Simulation summary

HSE06 run on tetragonal Ta3Li2 (I4/mmm) finished: density of electronic states g(E) within roughly 0.4 eV on either side of the Fermi level = 0.572 states/eV per atom